Simulation summary

Formula & Case & Theory & Remark & Result \\
\hline
free-standing (011) slab of polar orthorhombic (Pca21) Hf$_{0.5}$Zr$_{0.5}$O$_2$ with 6 cation layers & polar axis c, Hf and Zr in alternate planes, bare & PBEsol on r2SCAN+rVV10 geometries & not checked against measurements; includes the effect of the field from its faces' net charge; it may have no barrier to the lower form; only metastable & slab energy in excess of the bulk crystal divided by the total area of both surfaces 1.751 J/m2; total energy relative to the bulk m-phase (P21/c) 737.8 meV per cation \\
free-standing (011) slab of polar orthorhombic (Pca21) HfO$_2$ with 8 cation layers & polar axis c, 1×2 cell, with 1 × (F⁻ added on the positive face and O replaced by F on the negative face) per 74 Å² cell & one-shot HSE06 on r2SCAN+rVV10 orbitals and geometries & not checked against measurements; includes the effect of the field from its faces' net charge & surface excess energy per unit area, averaged over the top and bottom surfaces and referenced to the crystal and free HF and H$_2$O at 0 K 1.225 J/m2; energy with respect to the bulk monoclinic (P21/c) phase and isolated HF and H$_2$O molecules at 0 K 426.9 meV per cation \\
free-standing (101) slab of polar orthorhombic (Pca21) ZrO$_2$ with 8 cation layers & polar axis c, with 2 × (OH⁻ added on the positive face and H⁺ added on the negative face) per 37 Å² cell & r2SCAN+rVV10 & not checked against measurements; includes the effect of the field from its faces' net charge; it may have no barrier to the lower form; only metastable & slab energy in excess of the bulk crystal and free H$_2$O at 0 K, divided by the total area of both surfaces 1.138 J/m2; relative energy ΔE taking the bulk m-phase (P21/c) and isolated H$_2$O at 0 K as zero 364.0 meV per cation; H$_2$O uptake energy of the bare film, normalised to the number of charge pairs placed on its faces (negative if favourable) -2.326 eV; E − E$_{min}$ (E$_{min}$: lowest energy found for this film) 16 meV per cation \\